First-principles data

Crystal, Symmetry, Case, Functional, Remark, Principal fluorine-19 hyperfine coupling closest to zero [MHz], Intermediate-magnitude principal value of the ¹⁹F hyperfine tensor [MHz], ¹⁹F principal hyperfine coupling constant (largest in magnitude) [MHz], Core-electron contribution A_1c to the ¹⁹F Fermi contact term [MHz]
4H-silicon carbide, P63mc, "F_C-C_Si associate, 4H polytype, charge +2, spin 1/2, on the hexagonal site of Si and the quasi-cubic site of C, about Cs symmetry, nucleus: F with 2 Si at 1.89 Å, part of the defect, 2.7 Å from the atom with the most spin", DFT-HSE06, in a test radical the isotropic part was over 25% off the all-electron value, 448, 450, 470, 7.34